DFT results

amorphous SiO2 with 4.1 OH per nm², band of the Si-O stretch of O bonded to Hf and Si (mixed with the Hf-O stretch of O bonded to Hf and Si; motion of the slab's own bonds; one mode per cell) at the reacting site before the step O-H* + O-HfBr3* → (O)2HfBr2* + HBr (earlier: HfBr4 binds at O-H and loses Br as HBr), 1.5 nm² cell by DFT (PBEsol) (remark: not checked against measurements; one small patch, and a learned potential made the glass) → IR band intensity per simulation cell (electric field along the surface normal) 310 km/mol